Computed values

Formula; Space group; Case; Theory; Remark; Result
CsCdP; P6₃/mmc; gap: HSE06, wavelength: 2000, height: 310; MPB, on r²SCAN with the gap of HSE06; -; minimum waveguide pitch (two guides, λ = 2000 nm) 1536 nm
Cd₄Ta₂O₉; P3̄c1; -; HSE06; -; E_f -1.99 eV per atom
Tl₃S₂; P2₁; -; r²SCAN+rVV10; -; net spin moment 0.00 μB/atom
Ge₂Se₃; R3̄m; -; Boltzmann equation in r²SCAN+D4; "without scattering by electrons; metallic, and in good metals electrons carry most of the heat; the lattice part leaves out scattering by electrons, so may be too high"; "r2SCAN BTE lattice thermal conductivity at room temperature, averaged over x, y and z 2.77 W/(m·K); κ_lat along the lowest-conductivity axis (T = 300 K, BTE, r²SCAN) 0.68 W/(m·K); ratio of the largest to the smallest principal lattice thermal conductivity at room temperature in r2SCAN with van der Waals interactions 5.62"
YPd12Bi3; P4/mmm; -; r2SCAN; -; bulk modulus B 140 GPa
CuGa₅O₈; F4̄3m; -; r²SCAN+U; -; "volumetric mass density 6.22 g/cc; E_hull (compound itself excluded from the hull) 72 meV per atom; N(E_F) 0.05 per eV per atom"
Hf₂Cr₂C₃; C2/m; spin polarization neglected; r2SCAN; -; "volumetric mass density 10.20 g/cc; cohesive energy of the solid 6.62 eV per atom; N(E_F) 0.579 per eV per atom"
NaBiO₂; C2/c; -; r2SCAN; -; net spin moment 0.00 μB/atom
lambda-lanthanum borate; -; -; HSE06; -; calculated min. direct gap 6.72 eV
Cu₂Ga₂TeS₃; C2; -; r2SCAN; -; "lattice contribution to the thermal conductivity along a at room temperature (Boltzmann transport, r2SCAN functional) 8.46 W/(m·K); b-axis lattice thermal conductivity at room temperature from the Boltzmann transport equation with r2SCAN 6.90 W/(m·K); c-axis κ_lat at room temperature from first-principles Boltzmann transport (r²SCAN) 8.17 W/(m·K); Λ at κ_cum/κ_L = 0.5 (r2SCAN phonon BTE, 300 K) 187.1 nm; κ_L (avg., isotopically pure, 300 K, r2SCAN-BTE) 7.95 W/(m·K); r2SCAN BTE 4ph share of heat-carrying phonon scattering at room temperature 11.9 %"
Ca2SiS4; Pnma; -; r2SCAN; -; V/N 24.7 A^3/atom
Ba₂PrSbO₆; R3̄; -; r²SCANh, of the electrons alone, at long wavelengths; -; "Δn 0.018; index of refraction 1.965"
Ti4CoBi2; I4/mcm; -; r2SCAN; the magnetic order is undecided; net spin moment 0.00 μB/atom
Sr2Cu2NpS5; C2/m; -; r2SCAN; -; "volumetric mass density 5.35 g/cc; E_hull (compound itself excluded from the hull) -54 meV per atom; cohesive energy of the solid 4.74 eV per atom"
orthorhombic lanthanum dititanate; Cmc2₁; -; DD-r²SCANH with spin-orbit coupling; -; energy by which the lowest direct gap exceeds the band gap with the DD-r2SCANH functional 0.15 eV
Zr5Cd3; P4/mmm; (104) surface; r2SCAN; -; surface energy 1.49 J/m2